HgCN₂ (R3̄m) | vdW-DF2 (remark: without LO-TO splitting) | ω_max(Γ) 1852 cm^-1